Computed values

| crystal | symmetry | system | method | remark | result |
|---|---|---|---|---|---|
| loss of the CH3C(CH2)CH3 ligand from adsorbed Cu(CH3C(CH2)CH3), leaving Cu* and CH3C(CH2)CH3* on Al/Cu-terminated θ-CuAl2(101) | - | - | harmonic transition-state theory on rev-vdW-DF2 | this method missed its lab check on barriers | log10 of the forward rate constant in s⁻¹ (200 °C) 6.7; log10 of the forward rate constant in s⁻¹ (300 °C) 7.7; log10 of the forward rate constant in s⁻¹ (400 °C) 8.4; log10 of the backward rate constant in s⁻¹ (300 °C, per site at unit coverages) 8.5 |
| (0001)-oriented β-Si3N4 with surface concentrations of 6.0 × 10¹⁴ NH2/cm² and 6.0 × 10¹⁴ NH/cm² | - | Ni atom (in C5H5Ni; bonded to 2 C, and to 3 N of the surface) of the adsorbed product of the step N-H* + NiCp2 → N-Ni(C5H5)* + CpH, surface concentration Γ = 0.67 nm⁻² | PBEsol ΔSCF on r²SCAN+rVV10 geometries | not checked against measurements; the product may have lower forms; less sure, as electrons probably drifted into a level that the hole pulls down; functionals disagree widely; less sure for a transition metal in a compound | core-level Ni 2p3/2 binding-energy shift (relative to Ni bonded to 4 C in gaseous Ni(CO)4) -4.94 eV |
| clean (0001) surface of cobalt | - | Cl atom (bonded to Al, and to Co of the surface; one of 3 alike) of intact adsorbed AlCl3, surface concentration Γ = 1.19 nm⁻² | PBEsol ΔSCF on r²SCAN+rVV10 geometries | not checked against measurements; at best metastable, as a reacted form is lower | core-level Cl 2p3/2 binding-energy shift (relative to Cl bonded to Al in gaseous AlCl3, after adding the adsorbate-free surface's work function) -2.71 eV |
| cubic diamond (carbon) | - | magnesium-arsenic pair (Mg_C–As_C), charge -1, atom: Mg with 9 C at 1.82 to 2.25 Å and 1 As at 2.16 Å, part of the defect | PBEsol ΔSCF on r²SCAN geometries | such values missed their lab check, which had only other elements; one k-point can split like atoms by about 0.3 eV; the frozen core may make Mg's shifts 10 to 20% too large | core-level Mg 2p binding-energy shift (relative to Mg on C's site at charge -2) 2.55 eV |
| two-layer slab of CdI2-type ZnI2 stacked parallel as AbC AbC | - | atomic planes listed from the bottom, A/B/C for anions and a/b/c for cations | rev-vdW-DF2 with spin-orbit coupling | not checked against measurements | theoretical band gap 1.55 eV |
| β-Ga2O3:Ti (C2/m, [Ti] = 6.3×10²⁰ cm⁻³, on 1.67% of Ga sites) | - | neutral dopant in a periodic supercell, site coordinated by 6 O, undoped r2SCAN lattice parameters, without SOC | TASK on r²SCAN geometries | not checked against measurements | share of the conduction band edge on Ti 1.8 %; spin splitting of the conduction band edge (minority minus majority) 0.003 eV |
| initially bare TiN(100), then modified (N replaced by O: 11.2 per nm²) | - | recoil ejection of Ti from the surface, kick along the outward normal to the Ti atom, which has 5 Ti-O bonds to the surface and lies 0.88 Å below the highest atom, 0.71 nm² cell at 0 K | r²SCAN molecular dynamics | not checked against measurements; the free atom's calculated spin isn't the real one's | threshold recoil energy 5.80 eV; ratio of the threshold recoil energy to the frozen-atom removal energy 0.96 |
| perovskite SrTiO3 with 1 Nd for Sr and 1 Al for Ti in 8 formula units | - | one quasi-random cell, stress-free, space group P1, pseudocubic axes a ≤ b ≤ c | LDA | not checked against measurements; omits the quantum motion that keeps real SrTiO3 non-polar; includes local shifts around the defects | mean polar displacement of Ti along a 0.001 Å; mean polar displacement of Ti along b 0.014 Å; mean polar displacement of Ti along c 0.014 Å |
| F adsorbed on clean Au(111), coverage 3.4 nm⁻² | - | removal of one surface atom as Au(g), 0.87 nm² slab cell | rev-vdW-DF2//r²SCAN+rVV10 | not checked against measurements; an upper bound | removal energy (at the easiest site found, with any ligands taken from the surface) 3.64 eV |
| β-PbF2 (111) surface | - | reaction Pb(Me2amd)2* → Pb vacancy + Pb(Me2amd)2(g) (Me2amd = N,N'-dimethylacetamidinate) at a top Pb atom (originally bonded to 7 F), 1.35 nm² slab cell | r²SCAN+rVV10 | not checked against measurements; may include a rearrangement of the surface; the vacancy's form may be peculiar to r2SCAN+rVV10 | desorption energy of the etch product 1.86 eV |
| wurtzite gallium nitride | - | scandium-lithium pair (Sc_Ga–Li_Ga), charge 0, spin 1, about Cs symmetry, nucleus: Li with 4 N at 1.93 to 2.22 Å, part of the defect, 2.22 Å from the atom with the most spin | HSE06 | - | principal ⁷Li hyperfine value (smallest in size) -1.74 MHz; principal ⁷Li hyperfine value (middle in size) -3.86 MHz; principal ⁷Li hyperfine value (largest in size) -7.58 MHz |
| CHCHCCHCH* + O* → CHCHCCHC* + OH* on Ir(100) | - | - | harmonic transition-state theory on optB88-vdW//rev-vdW-DF2 | the same calculation in rev-vdW-DF2 missed its lab check on barriers; a lower minimum lies just before the saddle | log10 of the forward rate constant in s⁻¹ (200 °C, per site at unit coverages) 6.5; log10 of the forward rate constant in s⁻¹ (300 °C, per site at unit coverages) 7.6; log10 of the forward rate constant in s⁻¹ (400 °C, per site at unit coverages) 8.4 |
| the gas-phase reaction GaCl3(py) → GaCl3 + pyridine | - | py: pyridine | a collision-limit estimate on ωB97M-V//PBE0-D3(BJ) | not checked against measurements | log10 of an upper bound on the high-pressure rate constant in s⁻¹ (200 °C) 2.3 |
| 4H-silicon carbide | P63mc | osmium dopant on a silicon site (Os_Si), 4H polytype, charge -1, spin 1/2, on the hexagonal site of Si, about Cs symmetry, nucleus: C with 4 Si at 1.88 to 1.90 Å, 4.77 Å from the atom with the most spin, mean of 2 alike | r²SCAN on HSE06 geometries | in a test radical the isotropic part was over 25% off the all-electron value | isotropic ¹³C hyperfine coupling a 28.6 MHz; axial ¹³C hyperfine coupling b (A∥ = a + 2b) 1.37 MHz |
| m-hafnium oxide | - | zirconium-indium pair (Zr_Hf–In_Hf), charge +1, spin 1, about C1 symmetry, nucleus: O with 1 Zr at 2.04 Å and 2 Hf at 2.08 to 2.16 Å, 2.67 Å from the atom with the most spin | HSE06 | - | net p spin on the atom (in its PAW sphere) 0.071 electrons |
| α-quartz SiO2 | P3221 | As on Si's site next to C on O's site, net spin 1 μB at charge 0 and 0 μB at charge -1 | DD-r²SCAN | it has rearranged away from the named sites; such values missed their lab check | vertical emission energy if radiative (electron capture at charge 0) 2.18 eV; vertical photoionization energy (electron release from charge -1) 4.74 eV; vertical emission energy if radiative (hole capture at charge -1) 5.84 eV; vertical photoionization energy (hole release from charge 0) 8.40 eV |
| aqueous [WO3(OH)]⁻ + C2H4O3 ⇌ [WO2(C2H2O3)(OH)(H2O)]⁻ | - | ligand, in any protonation state: glycolate | PBE0-D3(BJ)/SMD//B3LYP-D4 with 12 explicit outer waters | not checked against measurements, and ωB97M-V/SMD's mean absolute error on binding constants is 2.5 log units | log10 of the equilibrium constant at 25 °C 5.3 |
| HfAl | Cmcm | C at a vacancy of Al near Al on Hf's site | PBEsol | not checked against measurements | formation energy relative to that of interstitial C next to a vacancy of Hf -0.29 eV |
| reaction of F⁻ with the Si(SiH3)3–Br cluster model of halogen-etched Si that breaks the Si–Br bond in water | - | 4 additional explicit water molecules, 1 M etchant, associative mechanism | ωB97M-V/SMD//B3LYP-D4 | this method missed its lab check | Gibbs energy of the intermediate relative to the separated reactants (adduct, 25 °C) -40.2 kJ/mol; Gibbs energy of the product complex relative to the separated reactants (25 °C) -45.5 kJ/mol |
| an N vacancy near the interface of HfO2 on GaN(0001) | - | 1.5 Å into the GaN from interface 1, the Ga face, (0001), of GaN against HfO2, total charge +2, reaction: H in the N vacancy → the vacancy + H on a nearby anion | HISS | one path at one site in one model; an end point may not be fully relaxed; the path dips below its start; the reactants have a lower arrangement; the products have a lower arrangement; not checked against measurements | reaction energy (final less initial state) 1.24 eV |
| diamond cubic silicon | Fd-3m | silicon-platinum pair (Si_i–Pt_Si), total magnetic moment 1 μB for q = +1 and 0 μB for q = 0 | HSE06 | it has rearranged away from the named sites; such energies were too low in their lab check | vertical emission energy if radiative (electron capture at charge +1) 1.00 eV; vertical photoionization energy (hole release from charge +1) 0.14 eV |
| conversion of [Ru(C2H8N2)(H2O)4]²⁺ to [Ru(C2H8N2)2(H2O)2]²⁺ in water with uptake of one C2H8N2 and loss of 2 H2O | - | ligand, in any protonation state: ethylenediamine | LC-ωPBE-D3(BJ)/SMD//B3LYP-D4 with no outer waters | the same calculation in ωB97M-V/SMD missed its lab check; the method's mean absolute error on like measurements is 10.4 log units | log10 of the binding constant at 25 °C 21.8 |
| aq. H2O2 oxidation of InCl2(H2O)-SbH2 (In-Sb bond, InSb cluster model) | - | 3 additional explicit water molecules, 1 M etchant, stepwise oxidation | r²SCAN-D4/SMD//B3LYP-D4 | this method missed its lab check; includes the metal's uptake of water; the metal may hold too few waters | Gibbs energy of the first transition state relative to the separated reactants (In-O forms and 2 H transfers, 25 °C) 43.6 kJ/mol; Gibbs energy of the intermediate relative to the separated reactants (with the bond whole and a new group other than water on the metal, 25 °C) 27.3 kJ/mol; Gibbs energy of the second transition state relative to the separated reactants (Sb-O forms, In-Sb breaks and O-O breaks, 25 °C) 71.9 kJ/mol |
| amorphous indium gallium zinc oxide with an atomic ratio of In:Ga:Zn = 2:1:2 | - | Zn atom (bonded to 4 O at 1.91 to 2.00 Å), defect-free, melt-quenched sample 7 | r²SCAN with semicore states | such values missed their lab check; a learned potential made the glass | quadrupole coupling C_Q of ⁶⁷Zn 9.7 MHz |
| vapor-phase conversion of CrO2Cl2 and SiH3 into CrO2Cl and SiH3Cl by an abstraction mechanism | - | - | transition-state theory with Eckart tunneling on ωB97M-V//ωB97X-D3(BJ) | not checked against measurements; overstated, as the saddle lies below the reactants | log10 of the rate constant in cm³ molecule⁻¹ s⁻¹ (100 °C, high-pressure limit) -12.2; log10 of the rate constant in cm³ molecule⁻¹ s⁻¹ (200 °C, high-pressure limit) -12.3; log10 of the rate constant in cm³ molecule⁻¹ s⁻¹ (300 °C, high-pressure limit) -12.4; log10 of the rate constant in cm³ molecule⁻¹ s⁻¹ (400 °C, high-pressure limit) -12.4 |
| monoclinic zirconia | - | hydrogen-silicon pair (H_i–Si_Zr), charge 0, spin 1/2, about C1 symmetry, nucleus: Si with 3 O at 1.63 to 1.66 Å and 1 Zr at 2.87 Å, part of the defect and with the most spin | HSE06 | this charge is never the stable one; the isotropic part lacks core polarization | isotropic ²⁹Si hyperfine coupling a -1060 MHz; axial ²⁹Si hyperfine coupling b (A∥ = a + 2b) -56.1 MHz |
| wurtzite AlN with Be on 12.5% of the cation sites and Hf on 12.5% of the cation sites | - | stress-free, one quasi-random Al36Be6Hf6N48 cell, uniform polarization reversal through the layered hexagonal structure | r²SCAN+rVV10 | not checked against measurements | switching barrier 168.1 meV per formula unit; energy of the reversed state relative to the start, with the dopants left in place -3.3 meV per formula unit; spontaneous polarization (half the charge switched along c) 121.8 μC/cm² |
| intermediate minimum along the reaction coordinate for In–O scission by HF in the water-solvated In2O3 model cluster InCl2(H2O)-OIn(OH)2(H2O) | - | 3 further explicit waters, etchant at 1 mol/L, a path on which the metal first binds the new group; at this point: with the bond whole and a new group other than water on the metal | ωB97M-V/SMD//B3LYP-D4 | - | In-O Wiberg bond order (bond to the leaving group) 0.37; intrinsic atomic orbital charge on the central In 1.35 e; intrinsic atomic orbital charge on the leaving O -0.91 e; In-F Wiberg bond order (new bond) 0.35 |
| gaseous Ga(OMe)2 | - | name: dimethoxogallium | binary-encounter-Bethe (BEB) theory on G0W0 levels//ωB97X-D3(BJ) | not checked against measurements | total electron-impact ionization cross section at 10 eV 0.126 Å²; total electron-impact ionization cross section at 12 eV 0.640 Å²; total electron-impact ionization cross section at 15 eV 1.81 Å²; total electron-impact ionization cross section at 20 eV 4.44 Å²; total electron-impact ionization cross section at 30 eV 8.32 Å²; total electron-impact ionization cross section at 50 eV 11.9 Å² |
| isolated slab with 6 metal-atom layers built from bulk ferroelectric Pca21 ZrO2 in the (100) orientation | - | samarium substituted for zirconium in the outermost cation layer, 2 Sm and 1 oxygen vacancy per 51 Å² (1×2) cell, bare surfaces, polar axis along c | r²SCAN+rVV10 | not checked against measurements; the doped film is only metastable | mean effective coordination number of Sm 4.65; mean bond length of Sm 2.273 Å; mean Bader charge of Sm 2.10 e; shortest distance from Sm to Sm 3.84 Å; shortest distance from Sm to O vacancy 2.35 Å; mean change in the bond vectors far from the dopants 0.02 Å |
| amorphous indium gallium zinc oxide with an atomic ratio of In:Ga:Zn = 1:4:1 | - | O atom (bonded to 2 Ga and 1 Zn; 3.68 Å from the defect) at interstitial H (charge +1; as a hydroxyl; nearest metals Ga at 2.3 Å, Zn at 2.3 Å, Ga at 2.4 Å, Ga at 2.5 Å and In at 2.8 Å) | r2SCAN | not checked against measurements; a learned potential made the glass; without the cell's charged background, about 0.2 eV higher per unit of positive charge; with the core hole its sign may differ | initial-state O 1s binding-energy shift (relative to its element's mean in the defect-free film) -0.16 eV; initial-state O 1s binding-energy shift (relative to the same atom without the defect) 0.23 eV |
| Mo diffusion along the coincidence interface of Ru(0001) with Ta-terminated WC-type TaN(0001) | - | domain-matched at 16:13 surface unit cells, 13.9° twist, TaN carrying strains of 2.2% and 2.2% | PBEsol | the same calculation in r2SCAN missed its lab check; an idealized interface; metastable, as the host can rebuild around the defect | energy of the pair of substitutional Mo and a vacancy on Ru sites above the most stable state of Mo there 1.54 eV |